Crystal, Case, Theory, Remark, E_a (from the adsorbed state) [eV], Transition-state energy relative to the separated reactants [eV], Activation energy of the reverse reaction [eV]
hydroxylated (101) face of α-cristobalite (SiO2) bearing 4.9 Q³ silanols per nm², "etch step (*O)2Si(OH)2 + H2O(g) → (*O)Si(OH)3 + *OH (H2O breaking the Si-O back bond; once the site has reacted with 1 H2O), 1.63 nm² surface cell", r²SCAN+rVV10, this method missed its lab check on barriers; a higher saddle may lie on the way, 1.40, 0.63, 0.86